First-principles data

Formula; Symmetry; Theory; Remark; Result
Li3BiO4; I-42m; PBEsol; -; "shear modulus (VRH average) 24.36 GPa; Young's modulus (Voigt–Reuss–Hill average) 64.33 GPa; single-crystal elastic constant C11 71.86 GPa; single-crystal elastic constant C12 55.45 GPa; single-crystal elastic constant C13 52.25 GPa"
LiRbGeF6; P312, no. 149; PBEsol; -; "shear modulus (VRH average) 14.07 GPa; Young's modulus (Voigt–Reuss–Hill average) 36.45 GPa; single-crystal elastic constant C11 51.40 GPa; single-crystal elastic constant C12 21.44 GPa; single-crystal elastic constant C13 18.71 GPa"
Mn2Mg2S3Se; Cm, no. 8; SevenNet-0+D3(BJ) (machine-learned potential); -; "shear modulus (VRH average) 16.00 GPa; Young's modulus (Voigt–Reuss–Hill average) 43.68 GPa; ν_VRH 0.365; isotropic aggregate V_P 4.944 km/s; v_t (polycrystal) 2.279 km/s; θ_D from the mean sound velocity 270.9 K"
Al3Zn5La2; P-4m2, no. 115; r2SCAN; -; "shear modulus (VRH average) 42.88 GPa; Young's modulus (Voigt–Reuss–Hill average) 108.2 GPa; single-crystal elastic constant C11 134.9 GPa; single-crystal elastic constant C12 33.64 GPa; single-crystal elastic constant C13 58.45 GPa; single-crystal elastic constant C33 110.4 GPa"
WZr3N6; Cmc21, no. 36; PET-OMAD-S (machine-learned potential); -; "shear modulus (VRH average) 82.57 GPa; Young's modulus (Voigt–Reuss–Hill average) 215.8 GPa; ν_VRH 0.307; isotropic aggregate V_P 6.340 km/s; v_t (polycrystal) 3.347 km/s; θ_D from the mean sound velocity 483.9 K"
CaB2Se4; I4/m, no. 87; PET-OMAD-S (machine-learned potential); -; "shear modulus (VRH average) 12.72 GPa; Young's modulus (Voigt–Reuss–Hill average) 33.29 GPa; single-crystal elastic constant C11 51.89 GPa; single-crystal elastic constant C12 17.48 GPa; single-crystal elastic constant C13 4.23 GPa; single-crystal elastic constant C33 114.1 GPa"
AlZnNd; P-62m, no. 189; PET-OMat-S (machine-learned potential); -; "shear modulus (VRH average) 32.10 GPa; Young's modulus (Voigt–Reuss–Hill average) 82.50 GPa; single-crystal elastic constant C11 95.03 GPa; single-crystal elastic constant C12 40.42 GPa; single-crystal elastic constant C13 53.06 GPa; single-crystal elastic constant C33 93.68 GPa"
PbFe2La; P63/mmc, no. 194; PBEsol; -; "shear modulus (VRH average) 27.66 GPa; Young's modulus (Voigt–Reuss–Hill average) 74.19 GPa; single-crystal elastic constant C11 149.7 GPa; single-crystal elastic constant C12 108.7 GPa; single-crystal elastic constant C13 36.33 GPa; single-crystal elastic constant C33 92.95 GPa"
NpP; Fm-3m; MACE-MPA-0 (machine-learned potential); -; "shear modulus (VRH average) 56.34 GPa; Young's modulus (Voigt–Reuss–Hill average) 141.1 GPa; single-crystal elastic constant C11 255.2 GPa; single-crystal elastic constant C12 14.50 GPa; single-crystal elastic constant C44 32.02 GPa; ν_VRH 0.252"
Mg6Si2NF; Fm-3m; PET-MAD-S 1.6 (machine-learned potential); -; "shear modulus (VRH average) 51.24 GPa; Young's modulus (Voigt–Reuss–Hill average) 126.5 GPa; single-crystal elastic constant C11 156.8 GPa; single-crystal elastic constant C12 40.51 GPa; single-crystal elastic constant C44 47.09 GPa; ν_VRH 0.234"
AlGaB2As4; Ima2, no. 46; PET-OMat-S (machine-learned potential); -; "shear modulus (VRH average) 55.18 GPa; Young's modulus (Voigt–Reuss–Hill average) 136.3 GPa; maximum zone-centre vibrational frequency of the computational cell 619.9 cm⁻¹; relative energy E_rel (reference: Amm2 ordering) 13.96 meV per atom; ν_VRH 0.235; Vickers hardness predicted by an empirical model 8.332 GPa"
Pd4CoFeSi10; C2/m, no. 12; PET-OMat-S (machine-learned potential); -; "shear modulus (VRH average) 25.29 GPa; Young's modulus (Voigt–Reuss–Hill average) 71.63 GPa; ν_VRH 0.416; isotropic aggregate V_P 5.261 km/s; v_t (polycrystal) 1.995 km/s; θ_D from the mean sound velocity 283.6 K"
Zn2Ag2Pd; R-3m, no. 166; PET-OMat-S (machine-learned potential); -; "shear modulus (VRH average) 27.90 GPa; Young's modulus (Voigt–Reuss–Hill average) 76.66 GPa; single-crystal elastic constant C11 167.1 GPa; single-crystal elastic constant C12 90.67 GPa; single-crystal elastic constant C13 73.16 GPa; single-crystal elastic constant C33 121.9 GPa"
PtNiO3; R-3, no. 148; MACE-MPA-0 (machine-learned potential); -; "shear modulus (VRH average) 67.50 GPa; Young's modulus (Voigt–Reuss–Hill average) 181.6 GPa; ν_VRH 0.345; isotropic aggregate V_P 5.601 km/s; v_t (polycrystal) 2.721 km/s; θ_D from the mean sound velocity 409.4 K"
CuAg4Cl5; R3m, no. 160; MACE-MPA-0 (machine-learned potential); -; "shear modulus (VRH average) 3.25 GPa; Young's modulus (Voigt–Reuss–Hill average) 9.42 GPa; single-crystal elastic constant C11 33.05 GPa; single-crystal elastic constant C12 25.29 GPa; single-crystal elastic constant C13 31.19 GPa; single-crystal elastic constant C33 59.15 GPa"
Al3CuCo2; P3m1, no. 156; EAM (force field); -; "shear modulus (VRH average) 34.47 GPa; Young's modulus (Voigt–Reuss–Hill average) 90.50 GPa; single-crystal elastic constant C11 138.5 GPa; single-crystal elastic constant C12 62.45 GPa; single-crystal elastic constant C13 51.34 GPa; single-crystal elastic constant C33 121.4 GPa"
Ti4CoHg; P4/mmm; MACE-MPA-0 (machine-learned potential); -; "shear modulus (VRH average) 48.77 GPa; Young's modulus (Voigt–Reuss–Hill average) 129.8 GPa; single-crystal elastic constant C11 222.4 GPa; single-crystal elastic constant C12 82.08 GPa; single-crystal elastic constant C13 103.6 GPa; single-crystal elastic constant C33 144.5 GPa"
Cd5S2SeTe2; Cm; PET-OMAD-S (machine-learned potential); -; "shear modulus (VRH average) 14.88 GPa; Young's modulus (Voigt–Reuss–Hill average) 40.53 GPa; ν_VRH 0.362; isotropic aggregate V_P 3.534 km/s; v_t (polycrystal) 1.642 km/s; θ_D from the mean sound velocity 179.4 K"
Al3CrZr3Si2; P-62m, no. 189; SevenNet-l3i5 (machine-learned potential); -; "shear modulus (VRH average) 50.61 GPa; Young's modulus (Voigt–Reuss–Hill average) 133.9 GPa; single-crystal elastic constant C11 172.2 GPa; single-crystal elastic constant C12 91.13 GPa; single-crystal elastic constant C13 105.3 GPa; single-crystal elastic constant C33 192.5 GPa"
Al4CoMnO8; F-43m, no. 216; PET-OMat-S (machine-learned potential); not the ground state; "shear modulus (VRH average) 70.68 GPa; Young's modulus (Voigt–Reuss–Hill average) 187.9 GPa; single-crystal elastic constant C11 244.9 GPa; single-crystal elastic constant C12 153.1 GPa; single-crystal elastic constant C44 94.42 GPa; ν_VRH 0.330"
PdPtNi6; Cm, no. 8; EAM (force field); -; "shear modulus (VRH average) 68.29 GPa; Young's modulus (Voigt–Reuss–Hill average) 183.2 GPa; ν_VRH 0.341; isotropic aggregate V_P 4.946 km/s; v_t (polycrystal) 2.427 km/s; θ_D from the mean sound velocity 357.4 K"
IrNiCo8; P3m1, no. 156; PET-OMat-S (machine-learned potential); -; "shear modulus (VRH average) 100.8 GPa; Young's modulus (Voigt–Reuss–Hill average) 254.8 GPa; single-crystal elastic constant C11 335.5 GPa; single-crystal elastic constant C12 122.9 GPa; single-crystal elastic constant C13 89.54 GPa; single-crystal elastic constant C33 341.5 GPa"
NbNa3S2Se2; Cmm2, no. 35; PBEsol; -; "shear modulus (VRH average) 3.43 GPa; Young's modulus (Voigt–Reuss–Hill average) 9.04 GPa; ν_VRH 0.319; isotropic aggregate V_P 2.623 km/s; v_t (polycrystal) 1.353 km/s"
UO2H2; R-3m, no. 166; SevenNet-l3i5+D3(BJ) (machine-learned potential); -; "shear modulus (VRH average) 17.19 GPa; Young's modulus (Voigt–Reuss–Hill average) 44.29 GPa; single-crystal elastic constant C11 100.3 GPa; single-crystal elastic constant C12 53.06 GPa; single-crystal elastic constant C13 2.15 GPa; single-crystal elastic constant C33 45.29 GPa"